First-principles data

* barium silicide (Ba5Si3) (I4/mcm), (112) surface: DFT-PBE surface energy per unit area 0.41 J m-2
* lithium zinc sulfide (Li2ZnS2) (Fdd2), element: Li, temperature: 600, vacancies: 2: PET-MAD, by classical dynamics log₁₀ of the lithium self-diffusion coefficient (or its upper limit) from molecular dynamics with a universal machine-learning potential at 600 K with 2% of Li sites vacant -5.93 cm²/s, log₁₀ of the MD-simulated 600 K Li ionic conductivity σ (Li vacancy fraction 2%, universal MLIP, may be an upper limit) -0.83 S/cm, activation energy of lithium self-diffusion with 2% vacancies on the lithium sublattice from molecular dynamics with a universal machine-learning interatomic potential 0.44 eV
* Lu2Cu7 (C2/m): DFT (r2SCAN) total magnetic moment per atom 0.00 μ_B/atom
* I1 Lu1 Se1 (Pmmn): vdW-DF3-opt2 density 6.41 g/cm3, E_hull (compound itself excluded from the hull) -3 meV per atom
* intermetallic ReMn2Ir3 (P4/mmm): DFT (r2SCAN) atomic volume 13.9 Å³ per atom
* Bi2 O4 Se1 Th1 (P4/mmm): r2SCAN+D4 density 9.61 g/cm3, E_hull (compound itself excluded from the hull) 35 meV per atom
* intermetallic Cu2Ga (P-62m): DFT (r2SCAN) formation enthalpy -0.09 eV atom⁻¹
* Ba2 La1 Nb1 O7 (Fmm2), no spin: DFT (r2SCAN) formation enthalpy -2.92 eV atom⁻¹
* CuAlO2 with 50% CuGaO2, doped with 10^20.7 cm⁻³ Mg, grown at 700 °C with anion share 0.6 and copper share 1 and 10^−2 bar of hydrogen, annealed at 600 °C: our DFT code (r2SCAN) (remark: hydrogen from H2 or its compound with the anion, whichever gives it the lower chemical potential; in holes, at the solubility limit) log10 of the maximum achievable doping in cm⁻³ 20.98
* Bi1 Cl2 I1 (P-1): vdW-DF3-opt2 total magnetic moment per atom 0.00 μ_B/atom
* Al2O3: α-Al2O3 with 1 Mg and 2 H added, and 1 Al removed, in charge state +1, structure 8d55ca: our DFT code (PBEsol) energy relative to the starting structure -1.01 eV
* InSnF3 (P4/nmm): optB86b-vdW E_hull (compound itself excluded from the hull) 41 meV per atom
* B2 La1 N3 (P6_3/mcm), (0001) surface: r2SCAN+rVV10 surface energy per unit area 1.64 J m-2
* KTl2O2F3 (Cmcm): DFT-PBE density 6.15 g/cm3, E_hull (compound itself excluded from the hull) 84 meV per atom, E_coh per atom 3.34 eV atom⁻¹
* LiAlPH (P3m1), (0001) surface: r2SCAN+rVV10 (remark: perhaps lowered by a distortion) surface energy per unit area 0.55 J m-2
* lithium magnesium hydride (LiMgH3) (R3c): hybrid DFT (HSE06) theoretical smallest valence-to-conduction band separation at the same k-point 5.45 eV
* intermetallic AgHg (P-3m1): DFT (r2SCAN) atomic volume 20.8 Å³ per atom
* intermetallic Ce2Os (I4/mmm): DFT-PBE total magnetic moment per atom 0.00 μ_B/atom
* Cl1 Lu1 Se1 (Pmmn), (001) surface: r2SCAN+rVV10 valence band maximum below the vacuum level 6.38 eV
* O1 Ra1 S1 Zn1 (Cmcm): DFT (r2SCAN) hydrogenic donor ionization energy ED 19.93 meV, effective donor Bohr radius aD 24.8 Å, ε_static (point-charge screening) 14.4
* crystal of GeO2 grown under hydrogen at 10^−0.5 bar, anion share 0.9 and a temperature of 1000 °C, with aluminum doping of 10^18.3 per cm³: our DFT code (r2SCAN) (remark: hydrogen from H2 or its compound with the anion, whichever gives it the lower chemical potential) Fermi energy at room temperature 0.105 eV, acceptor level above the valence band maximum 0.112 eV, log₁₀ solid solubility (cm⁻³) 20.22, supersaturation Δμ -0.989 eV
* intermetallic UNi5 (P6/mmm), no spin: DFT (r2SCAN) atomic volume 12.8 Å³ per atom
* Heusler Ni2ZrAl, (100) surface, no spin: DFT-PBE surface energy per unit area 2.08 J m-2
* impurity atom of carbon in the Al36Ga12N48 lattice: HSE (32% exact exchange) ΔE vs. unstrained binaries 8 meV per cation
* Si: the Si(001) surface with 1 Si and 4 H added, structure b7fe5a: our DFT code (PBEsol) energy relative to the starting structure -1.22 eV
* potassium barium tantalum oxide (K2Ba2Ta3O10) (I4/mmm): DFT (r2SCAN) formation enthalpy -3.01 eV atom⁻¹
* calcium cobalt silicide (CaCo2Si2) (I4/mmm), (103) surface, no spin: DFT (r2SCAN) surface energy per unit area 1.60 J m-2
* monoclinic rubidium tantalate: DFT (r2SCAN) density 6.27 g/cm3, E_coh per atom 6.30 eV atom⁻¹
* rubidium sodium magnesium hydride (RbNaMg2H6) (Fm-3m): hybrid DFT (HSE06) theoretical smallest valence-to-conduction band separation at the same k-point 4.08 eV
* Cu Σ5(210) with C: VASP (PBEsol) work of separation (WoS) 2.80 J m-2, segregation energy E_seg -0.655 eV per solute, segregation energy of the least strongly bound solute atom -0.655 eV, GB excess volume 0.526 Å
* ordered BeTe0.5Se0.5 (P-4m2): HSE06+D3 theoretical smallest valence-to-conduction band separation at the same k-point 2.50 eV, density 4.97 g/cm3, E_hull (compound itself excluded from the hull) 40 meV per atom
* stishovite (silica) (P4_2/mnm): DFT (r2SCAN) STH binding energy 0.03 eV, hole polaron level above the VBM 0.91 eV